Computed values

transition-state theory on rev-vdW-DF2//r²SCAN+rVV10 (no better than guessing on published processes) run on amorphous WO3 with 4.1 OH per nm² (a model of tungsten's native oxide) versus methylated amorphous SiO2 (a model of SiOCH), with 2.8 Si-CH3 and 1.4 OH per nm², initial uptake of bis(ethylcyclopentadienyl)ruthenium after the inhibitor (dimethylamino)trimethylsilane (100 Pa; a layer with a one-molecule gap in each cell wherever it stays, which leaves SiOCH with none), P_prec = 10 Pa (remark: this method missed its lab check on sticking probabilities; first steps on ideal surfaces, not a film's selectivity; one patch of a glass that a learned potential made; the limits are for a further step that takes 1 s or no time; the slab may have a lower form; this approach missed its lab check on selectivity; uptake on SiOCH may be too high; uptake on oxidised W may be too low) finished: lower limit of the base-10 logarithm of the rate of uptake on oxidised W relative to that on SiOCH at 150 °C = -11.8, log10 of the oxidized-W/SiOCH uptake rate ratio, upper limit, at 150 °C = -8.8